{"formula": "Ag2In2SnSb", "sg": "P-4m2", "xc": "MACE-MPA-0 (machine-learned potential)", "V/N [Å³/atom]": 26.2}
{"formula": "ordered Zr0.5Ti0.5As", "sg": "P3m1, trigonal", "case": "P3m1 ordered phase, 32% dissimilar pairs", "xc": "BLYP", "V/N [Å³/atom]": 20.1}
{"formula": "Se5Te", "sg": "C2, monoclinic", "case": "(010) biaxial strain, ε = +1.5%", "xc": "SevenNet-l3i5+D3(BJ) (machine-learned potential)", "V/N [Å³/atom]": 26.8}
{"formula": "Y4As2Se3", "sg": "P-6m2, hexagonal", "xc": "PBE", "V/N [Å³/atom]": 28.0}
{"formula": "Ba2ZrSnO6", "sg": "P4/mmm, tetragonal", "case": "under uniaxial strain of -1% in the [110] direction", "xc": "MACE-MPA-0 (machine-learned potential)", "V/N [Å³/atom]": 15.0}
{"formula": "PtAuNi2Si2", "sg": "P3m1", "xc": "PET-OMat-S (machine-learned potential)", "V/N [Å³/atom]": 14.2}
{"formula": "PdPt2Co3O6", "sg": "C2/m, monoclinic", "case": "P = 8 GPa", "xc": "r2SCAN", "V/N [Å³/atom]": 10.0}
{"formula": "CoAuCu", "sg": "P3m1", "xc": "EAM (force field)", "V/N [Å³/atom]": 13.6}